Task: estimate the LDA result for the (100) surface of Ir₃Ni in I4/mmm (7.5 Å film) (remark: doubtful: it includes the strain energy of another functional's geometry).
Answer: surface formation energy 3.66 J/m2

Q: What does PBEsol give for the (010) surface of Fr2N2Br in C2/m (9.9 Å film)?
A: The surface formation energy is 0.16 J/m2.

Q: What does HSE03 give for the (10-11) surface of Ta₇Ir₆ in R-3m (13.4 Å film) (remark: doubtful: it includes the strain energy of another functional's geometry)?
A: The surface formation energy is 3.01 J/m2.

Q: What does r2SCAN give for the (100) surface of HfAg₃ in P4/nmm (8.0 Å film)?
A: The surface formation energy is 1.44 J/m2.

Q: What does r2SCAN+SOC give for the (10-10) surface of Y₃AuAl₃Ge₂ in P-62m (18.1 Å film) (remark: doubtful: it includes the strain energy of another functional's geometry)?
A: The surface formation energy is 1.01 J/m2.

Task: estimate the PBEsol result for the (11-20) surface of NaScS2 in R-3m (3.7 Å film).
Answer: surface formation energy 0.62 J/m2

Task: estimate the r2SCAN+D3(BJ)-ATM result for the (11-20) surface of AlGeO3 in P-31m (7.3 Å film).
Answer: surface formation energy 1.73 J/m2

Task: estimate the PET-OMat-S (machine-learned potential) result for the (100) surface of Cu2SnTe3 in Imm2 (6.5 Å film).
Answer: surface formation energy 0.30 J/m2

Task: estimate the HSE06 result for the (110) surface of Hf3TiPd2 in P4mm (6.8 Å film) (remark: doubtful: it includes the strain energy of another functional's geometry).
Answer: surface formation energy 1.97 J/m2

Task: estimate the r2SCAN result for the (10-10) surface of SrPdIn in P-62m (6.5 Å film).
Answer: surface formation energy 0.76 J/m2

Task: estimate the PBEsol result for the (110) surface of TiTaMoAl in P4mm (4.6 Å film).
Answer: surface formation energy 2.33 J/m2

Task: estimate the HSE12 result for the (11-20) surface of BaIrGa2 in R-3m (8.6 Å film) (remark: doubtful: it includes the strain energy of another functional's geometry).
Answer: surface formation energy 1.00 J/m2

Q: What does BEEF-vdW give for the (10-10) surface of MoNi₃ in P6₃/mmc (8.7 Å film) (remark: doubtful: it includes the strain energy of another functional's geometry)?
A: The surface formation energy is 2.31 J/m2.

Q: What does r2SCAN give for the (110) surface of YSc₂Cu in Cmcm (4.2 Å film)?
A: The surface formation energy is 1.35 J/m2.

Task: estimate the PBEsol result for the (111) surface of Ir₆Al₂B in Fm-3m (13.6 Å film).
Answer: surface formation energy 2.50 J/m2

Task: estimate the HSE03 result for the (001) surface of TaSn in P2₁3 (8.1 Å film) (remark: doubtful: it includes the strain energy of another functional's geometry).
Answer: surface formation energy 1.47 J/m2

Q: What does r2SCAN give for the (11-20) surface of Zn₄S₃Te in R3m (3.9 Å film)?
A: The surface formation energy is 0.29 J/m2.

Task: estimate the LDA result for the (101) surface of RhPdBi₄ in P4/mmm (15.4 Å film) (remark: doubtful: it includes the strain energy of another functional's geometry).
Answer: surface formation energy 0.83 J/m2

Task: estimate the rMS-RPBEl result for the (010) surface of CaRhZn in Pnma (8.7 Å film) (remark: doubtful: it includes the strain energy of another functional's geometry).
Answer: surface formation energy 0.95 J/m2

Q: What does PBEsol give for the (100) surface of Sc₂Cr₂CSi₂ in C2/m (4.2 Å film)?
A: The surface formation energy is 2.81 J/m2.

Q: What does WC give for the (100) surface of AuCu2NiSn2 in C2/m (19.5 Å film) (remark: doubtful: it includes the strain energy of another functional's geometry)?
A: The surface formation energy is 1.05 J/m2.

Q: What does r2SCAN give for the (100) surface of PuOF in P4/nmm (3.9 Å film) (remark: doubtful: it includes the strain energy of another functional's geometry)?
A: The surface formation energy is 0.78 J/m2.

Q: What does PBEsol give for the (10-10) surface of RhNi₂Te₆ in P-31m (11.6 Å film)?
A: The surface formation energy is 0.77 J/m2.

Q: What does MACE-MPA-0 (machine-learned potential) give for the (001) surface of TaPd₂Au₆ in C2/m (12.2 Å film)?
A: The surface formation energy is 0.92 J/m2.